First-principles data

alpha-Sb2Te3, bismuth substitutional on tellurium, 6c site, 3-fold coordinated by antimony, average site–Sb distance 3.00 Å; HSE06; distance from the Bi atom to its nearest neighbour, Sb (charge -1): 2.99 Å; displacement of the Bi atom from the lattice site (charge -1): 0.35 Å